Simulation summary

Within r2SCAN molecular dynamics, the recoil ejection of InBr from the surface of rearranged form of amorphous InGaZnO4 with OH, then modified (OH replaced by Br: 6.9 per nm²) (kick along the outward normal to the group InBr as a whole, which has 3 In-O and 2 In-Br bonds to the surface and whose In lies 1.83 Å below the highest atom, 1.16 nm² cell at 0 K, one trajectory after a recoil of 8.896 eV, the departing fragment being the kicked atoms with any ligands that hung on them, less any that have broken away) (remark: a learned potential made the glass) is found to have a kinetic energy of the departing fragment along the normal (at 20.04 fs) of 7.68 eV, a kinetic energy of the departing fragment along the normal (at 38.04 fs) of 6.12 eV, a kinetic energy of the departing fragment along the normal (at 59.04 fs) of 4.56 eV, a kinetic energy of the departing fragment along the normal (at 83.04 fs) of 3.27 eV, a kinetic energy of the departing fragment along the normal (at 116.04 fs) of 2.20 eV and a kinetic energy of the departing fragment along the normal (at 152.04 fs) of 1.52 eV. an O-vacancy defect near the HfO2(100) (orthorhombic)/SiO2 (amorphous) interface (interface 1, 4.5 Å deep in orthorhombic HfO2, Hf coordination 3) was studied in HISS (remark: one site in one model; the same calculation in HSE06 missed its lab check), where its effective correlation energy U (charge 0) equals 1.38 eV and its effective correlation energy U (charge -1) equals -0.30 eV. A Zn atom (neighbours O at 1.95, 1.96 and 2.03 Å; H at 1.63 Å; nearest metal Ga at 2.90 Å; 1.63 Å from the defect) at an O vacancy holding one H (charge -1; as H on metal; the missing O was bonded to 1 In and 2 Zn; nearest metals Zn at 1.8 Å, Zn at 2.0 Å, In at 2.1 Å, In at 3.3 Å and Ga at 3.4 Å) in amorphous mixed oxide of indium, gallium and zinc in the atomic proportions 3:1:2 was studied in LAK on r2SCAN geometries (remark: such values missed their lab check; a learned potential made the glass; it may ionize in a larger cell; metals trap two of the electrons, and in HSE06 such forms are almost never as stable as charge +1), where its quadrupole coupling C_Q of ⁶⁷Zn equals 9.4 MHz and its field-gradient asymmetry η equals 0.54. Within rev-vdW-DF2, the solid-to-gas transition 2 CdBr2 → Cd2Br4 (layered structure, space group R-3m, 1 formula unit per primitive cell) (remark: this method missed its lab check on differences between like compounds; probably too high, as the crystal has no thermal expansion or disorder; the volume may be wrong, to judge by measurements) is found to have a sublimation entropy at 298 K and 1 bar of 229 J/(mol K).